Computed values

## WMo2S6 in Cm
PBE results
calculated largest gap near EF: 0.824 eV
calculated energy separation between the highest filled and lowest empty states: 0.824 eV

## tetragonal InSc2AlN4 in #115
HSE06 results
calculated largest gap near EF: 2.884 eV
calculated energy separation between the highest filled and lowest empty states: 2.884 eV

## rhombohedral SrTiO3 (strontium titanium oxide) in #160
PBE results
calculated largest gap near EF: 1.948 eV
calculated energy separation between the highest filled and lowest empty states: 1.948 eV
observed: SrTiO3 (cubic perovskite, Pm-3m): band gap 3.2 eV

## Ga6TeSe5, two-dimensional structure
HSEsol results
calculated largest gap near EF: 2.863 eV
calculated energy separation between the highest filled and lowest empty states: 2.863 eV

## monoclinic InAl6P7 in #8, neutral phosphorus vacancy (site 5 of 7), 42-atom cell
PBE results
remark: doubtful
calculated largest gap near EF: 0.258 eV

## orthorhombic Ba2OI2 in #72, selenium replacing iodine, 25% Se
SCAN results
calculated largest gap near EF: 2.509 eV
calculated energy separation between the highest filled and lowest empty states: 0.488 eV

## orthorhombic GeSi3 in #38, under +0.75% of biaxial strain in the (11-20) plane
HSE06@PBE results
calculated largest gap near EF: 0.852 eV
calculated energy separation between the highest filled and lowest empty states: 0.852 eV

## Bi5SbSeTe8 in P1
HSE06@PBE results
calculated largest gap near EF: 0.516 eV
calculated energy separation between the highest filled and lowest empty states: 0.516 eV

## MgZn5O6 in P3m1
PBE0 results
calculated largest gap near EF: 3.376 eV
calculated energy separation between the highest filled and lowest empty states: 3.376 eV

## α-germanium(IV) nitride, aluminum replacing germanium (site 2 of 2), 1 in 12
r²SCAN results
calculated largest gap near EF: 2.901 eV
calculated energy separation between the highest filled and lowest empty states: 0.000 eV

## β-trisilicon tetranitride, oxygen replacing nitrogen (site 2 of 2), 1 in 16
r2SCAN+rVV10 results
calculated largest gap near EF: 4.152 eV
calculated energy separation between the highest filled and lowest empty states: 0.000 eV
observed: undoped Si3N4 (amorphous): band gap 5.0 eV (approximate value)

## monoclinic Ga3AlS6 in #8
r²SCAN results
calculated largest gap near EF: 1.578 eV
calculated energy separation between the highest filled and lowest empty states: 1.578 eV